{"compound": "clean (110) surface of tantalum", "system": "Si atom (bonded to 2 N and 2 C) of intact adsorbed SiMe2(NMe2)2, coverage 0.81 per nm²", "method": "r2SCAN ΔSCF on r2SCAN+rVV10 geometries", "remark": "not checked against measurements; at best metastable, as a reacted form is lower", "core-level Si 2p3/2 binding-energy shift (relative to Si bonded to 2 N and 2 C in gaseous SiMe2(NMe2)2, after adding the adsorbate-free surface's work function) [eV]": 1.08, "initial-state part of the Si 2p3/2 shift (relative to Si bonded to 2 N and 2 C in gaseous SiMe2(NMe2)2, after adding the adsorbate-free surface's work function) [eV]": 3.03, "final-state (screening) part of the Si 2p3/2 shift (relative to Si bonded to 2 N and 2 C in gaseous SiMe2(NMe2)2, after adding the adsorbate-free surface's work function) [eV]": -1.95}
{"compound": "Si(100)-(2×1):H,OH with one of each on every dimer and all OH along the same edge of the row", "system": "Si atom (bonded to 2 H, and to O of the surface) of intact adsorbed SiH2, coverage 0.85 per nm²", "method": "PBEsol ΔSCF on r2SCAN+rVV10 geometries", "remark": "not checked against measurements; the surface is metastable, as it has a lower form; at best metastable, as a reacted form is lower", "ΔE_B(Si 2p3/2) relative to Si bound to 2 H in SiH2(g) [eV]": -3.96}